Computed values

Formula	Symmetry	Case	Method	Result
HfTiCN	R3m	-	r²SCAN, with independent particles	Im(ñ) of the film at 365 nm 1.68; real part of the film's complex refractive index at 365 nm 2.92
TmVO4	I41/amd	(310) surface	r2SCAN	surface energy 0.8 J m⁻²
Tl3MnO4	P63	-	r2SCAN	bulk modulus 11 GPa
tetragonal Mo5Si3(210) surface	-	-	r2SCAN	surface energy 2.6 J m⁻²
gurimite (Ba3V2O8)	-	(10-11) surface plane	r2SCAN	surface energy 0.7 J m⁻²
WNi6Al	P4/mmm	-	r2SCAN	mean atomic volume 11 Å³/atom
K4TeO4	P-1	-	HSE06, with r²SCAN's spin-orbit correction	calculated absorber energy bandgap (E_g) in the photodiode 3.08 eV
CuAl3As2Te2	P-4m2	-	r²SCAN, static, by perturbation theory	largest static nonlinear optical coefficient d for parallel polarisations 25.81 pm/V; powder-averaged static SHG coefficient 18.89 pm/V